Calculated properties

Measurements on CoP2 (monoclinic, P21/c) find a density of 5.08 g/cm³ (300 K). DFT-r2SCAN predicts that CoP2 in Pa-3 has a density of 5.06 g/cm³, a cohesive energy of 4.10 eV/atom and a states at Fermi level of 0.96 per eV per atom.

DFT-r2SCAN gives Ti3CrC4 in I4/mmm a formation energy of -0.68 eV/atom.